With DFT-r2SCAN, we obtain for Si at the Σ5 (310)/[001] symmetric tilt GB in body-centred cubic W (W-site substitution at the site of greatest compression, GB area per solute 0.79 nm²) (remark: this method missed its lab check) an E_seg vs. substitutional solute in bulk W (E_seg < 0: segregation favored) of -0.01 eV.